non-crystalline SiO2 bearing 4.1 fluorine atoms per nm², etch step (*O)SiF3 + ClF3(g) → *OClF2 + SiF4(g) (ClF3 breaking the last Si-O back bond; once the site has reacted with 2 HF), scission of the 1.60 Å bond at the Si with starting bonds Si-F 1.56, 1.57, 1.57 Å and Si-O 1.60 Å, in-plane cell area 1.45 nm²; rev-vdW-DF2//r2SCAN+rVV10 (remark: not checked against measurements; one patch of a glass that a learned potential made; one site of one small amorphous model; the surface is metastable, as it has a lower form); energy change on adsorption of the intact reactant (negative if bound): -0.46 eV; ΣE(isolated products) − ΣE(isolated reactants): 0.36 eV; energy of the separated products relative to the separated reactants for the best site found: -0.65 eV; reaction energy from separated reactants to adsorbed products: 0.04 eV